Calculated properties

At the rev-vdW-DF2 level, Lu₂NBr₂ (space group P3̄m1) shows a crystal density of 8.36 g/cm³, a formation energy with respect to competing phases of -5 meV per atom and an electronic DOS g(E_F) of 0.27 per eV per atom.

According to strained cells' stresses (r2SCAN), InTiSbO6 (space group P42nm) (temperature: 300, bands: hse06, carriers: holes, doping: 19) has a longitudinal modulus M passed to AMSET of 336 GPa.

According to r2SCAN+rVV10, ZnB₂N₂ (space group P3̄m1) has a transparency bandwidth above the lowest plasmon energy of 0.32 eV, a width of the photon-energy interval showing hyperbolic behaviour of 1.46 eV, a CIELAB chroma C*_ab of 21, a L* colour parameter of 52, an a* of -8 and a colour coordinate b* of -20.

According to an independent-particle absorption spectrum (r2SCAN+rVV10, shifted to HSE06's gap), CsBaAs (space group P4/nmm) has an IPA optical dielectric constant of 6.38, a zero-frequency birefringence at the independent-particle level of 0.044, a static refractive index in the independent-particle approximation of 2.53, a spread of the absorption onset energy E_onset between polarisations of 0.30 eV and a calculated absorption onset offset E_onset − E_g of 0.34 eV.

According to r2SCAN, LiCu2Br3 (space group Imm2) has a total magnetic moment per atom of 0.00 μ_B/atom.

According to r2SCAN, PrPd₂Ag₇ (space group P4/mmm) (remark: 4f moments left out) has a total magnetic moment per atom of 0.00 μ_B/atom.

At the r2SCAN+rVV10 level, CaTlP (space group P4/nmm) shows a crystal density of 5.76 g/cm³, a formation energy with respect to competing phases of 99 meV per atom, an E_coh of 3.46 eV/atom and an electronic DOS g(E_F) of 0.24 per eV per atom.

According to r2SCAN, Ba₃ZrO₅ (space group Pmm2) has a ΔE_f of -3.23 eV/atom.

At the r2SCAN level, ScCuAu (space group Cmcm) shows a cell volume per atom of 17.2 A^3/atom.

According to r2SCAN, BaGaSn (space group P3m1) has a width of the photon-energy interval showing hyperbolic behaviour of 0.00 eV, a CIELAB chroma C*_ab of 11, a L* colour parameter of 70, an a* of 11, a colour coordinate b* of -1 and a smallest eigenvalue of the plasma frequency tensor of 3.01 eV.

At the a learned potential, at 300 K with vibrations, on a structure that the potential relaxed and DFT didn't level, Ni₃Ga₄Al₃ (space group Im3̄m) shows a volume at room temperature from a machine-learned potential including vibrational effects of 14.70 A^3/atom.

At the PBEsol with the coupling to phonons level, LiSr2PdH6 (space group P4/mmm) shows an electronic heat capacity coefficient γ_el of 5.69 mJ/(mol K²).